Calculated properties

ordered Sc0.8In0.2N (I4/mmm, No. 139); PET-OMat-S+D3(BJ) (machine-learned potential); Voigt–Reuss–Hill shear modulus 138.5 GPa; E_Hill 336.3 GPa; C11 401.8 GPa; C12 85.12 GPa; C13 110.0 GPa; C33 350.4 GPa
Pb2HfRuO6 (P4/mmm, No. 123), at a pressure of 9 GPa; AM05; electronic DOS in a window of about ±0.2 eV centered on the Fermi energy 0.364 states/eV per atom; spin polarization near the Fermi level 5.16 %; maximum spin magnetic moment on a single atom 0.864 Bohr magnetons
Hf2CN (R-3m, No. 166); DFT (PBE); electronic DOS in a window of about ±0.2 eV centered on the Fermi energy 0.226 states/eV per atom; average v_F 8.865 10⁵ m/s
GaIn2SbAs2 (I-4m2, No. 119); PET-MAD-S 1.6+D3(BJ) (machine-learned potential) (remark: without LO-TO splitting); ω_max(Γ) 240 cm^-1